* indium gallium chloride (InGaCl$_{6}$), atomically thin sheet: PET-OMat-S (machine-learned potential) (remark: doubtful: the cell and its end members may not have kept one structure) ΔE$_{mix}$ vs. isostructural 2D InCl$_{3}$ and 2D GaCl$_{3}$ 4.395 meV/atom